Compound & Symmetry & System & Functional & Remark & Result \\
\hline
monoclinic gallium(III) oxide & - & Al$_{Ga}$-V$_{O}$, O site: 3-fold Ga coordination, mean distance 1.91 Å, Ga site: 6-fold O coordination, mean distance 2.00 Å, net moment 1 μB (q = +1) and 0 μB (q = 0), metastable geometry for q = 0 & DD-r²SCAN & one charge is never the lowest (negative U); the pair isn't bound at some charges; one vibration describes it poorly; such barriers missed their lab check, and real ones can be far lower & classical capture barrier from the configuration-coordinate curves (electron capture at charge +1) 0.13 eV; Marcus capture barrier (electron capture at charge +1) 0.00 eV \\
gaseous B(vinyl)Cl2 & - & name: dichloro(vinyl)borane & binary-encounter-Bethe (BEB) theory on G0W0 levels//ωB97X-D3(BJ) & not checked against measurements & electron energy at the peak of the ionization cross section 70 eV \\
aluminum antimonide & F-43m & (1 0 0)-oriented surface, relaxed 1×1 slab with Al and Sb terminations, thickness 18.5 Å, interlayer spacing at the cut 1.54 Å, Al-terminated face, Al at a depth of 0.04 Å from the outermost atom & r2SCAN meta-GGA & the clean faces are a reconstruction, which may need heat to form; may depend on the slab's thickness & outward displacement from the bulk site -1.36 Å; lateral displacement from the bulk site 1.74 Å; Bader charge 0.69 e; shortest Al-Al distance 2.805 Å \\
B atom inserted into amorphous Ta$_{50}$C$_{25}$N$_{25}$ & - & geometry-optimized from the largest cavities, site average & RPBE on r²SCAN geometries & the same calculation in r2SCAN missed its lab check; a learned potential made the glass; single hops understate the barrier to diffusion & barrier of the easiest single hop 0.95 eV; solution energy at the easiest hop's saddle (against bulk B) 1.02 eV \\
dimerized Si$_{0.5}$Ge$_{0.5}$(100)-(2×1) with all dimer atoms singly capped by fluorine & - & etch step F2(g) → F (on a further Ge and a further Si) + F (on the site's neighbour Si), with the surface's Ge-Si parted (the first reaction of F2 near the Ge-Si back bond of (*Ge)(*Si)(*SiF)GeF), at a site with one Ge that starts bonded to F at 1.75, Si at 2.40, Si at 2.47 and Ge at 2.44 Å, 1.22 nm² cell & r²SCAN+rVV10 & one random arrangement of the alloy; the saddle may be that of another motion & F-F distance at the transition state (a bond that the reaction breaks) 1.40 Å \\
hexagonal lanthana & P-3m1 & Fe$_{La}$ center, charge 0, spin 5/2, about C3v symmetry, nucleus: La with 7 O at 2.33 to 2.74 Å, 3.36 Å from the atom with the most spin, mean of 3 alike & HSE06 hybrid DFT & hardly checked against measurements for such a metal; the isotropic part lacks core polarization & isotropic ¹³⁹La hyperfine coupling a 5.65 MHz; axial ¹³⁹La hyperfine coupling b (A∥ = a + 2b) 0.68 MHz \\
alpha-aluminum oxide & - & Ru$_{Al}$ center, charge +1, spin 1, about C1 symmetry, nucleus: O with 3 Al at 1.86 to 2.02 Å and 1 Ru at 1.95 Å, 1.95 Å from the atom with the most spin & DD-PBE0 on HSE06 geometries & - & isotropic ¹⁷O hyperfine coupling a -2.88 MHz; axial ¹⁷O hyperfine coupling b (A∥ = a + 2b) 3.95 MHz; net spin on the atom (in its Voronoi cell) 0.075 electrons \\
amorphous In-Zn-O with In:Zn = 1:5 & - & Zn atom (bonded to 4 O; 3.62 Å from the defect) at an O vacancy with one H 4.0 Å away (charge -1; as H on metal; the missing O was bonded to 4 Zn; the metals nearest to the vacant site are In at 1.9 Å, Zn at 2.0 Å, Zn at 2.0 Å, Zn at 2.0 Å and In at 3.2 Å) & LAK on r²SCAN geometries & such values missed their lab check; a learned potential made the glass; it may ionize in a larger cell; metals trap two of the electrons, and in HSE06 such forms are almost never as stable as charge +1 & quadrupole coupling C_Q of ⁶⁷Zn -11.3 MHz \\